Computed values

| formula | symmetry | functional | result |
|---|---|---|---|
| TlGaTeO₆ | P3̄1c | r²SCAN | electrons per atom (filled shells, Ga 4p) 0.7; band centre from the valence band top (filled shells, Ga 4p) -3.45 eV; electrons per atom (filled shells, Te 5s) 0.7; band centre from the valence band top (filled shells, Te 5s) -9.13 eV; electrons per atom (filled shells, Te 5p) 1.3; band centre from the valence band top (filled shells, Te 5p) -4.85 eV |
| BaCeInBr₆ | P3̄1c | r²SCAN+U | electrons per atom (filled shells, Ba 5p) 6.0; band centre from the valence band top (filled shells, Ba 5p) -12.45 eV; electrons per atom (filled shells, Ce 5d) 1.6; electrons per atom (filled shells, Ce 4f) 1.2; band centre from the valence band top (filled shells, Ce 4f) -0.12 eV; electrons per atom (filled shells, In 5s) 2.0 |